Simulation summary

## Ni(tmeda)Cl2 adsorbed on Al-terminated Ni2Al3(10-11), tmeda: tetramethylethylenediamine
rev-vdW-DF2 results
shortest interfacial Ni–Al bond, adsorbate Ni to surface Al: 2.36 Å
shortest interfacial N–Al bond, adsorbate N to surface Al: 2.28 Å
shortest interfacial Cl–Al bond, adsorbate Cl to surface Al: 2.31 Å
nickel–nitrogen bond length in the adsorbate: 2.18 Å
longest carbon-nitrogen bond length in the adsorbate: 1.50 Å
d_C–C of the adsorbed species: 1.52 Å

## Ni(CO)4 on Al/Ni-terminated NiAl(110) with 4.3 preadsorbed CO per nm², periodic surface cell of 0.94 square nanometres
rev-vdW-DF2 results
remark: an adsorbed state may be short-lived; it may split as it lands
shortest interfacial Ni–Al bond, adsorbate Ni to surface Al: 2.69 Å
longest nickel-carbon bond length in the adsorbate: 2.15 Å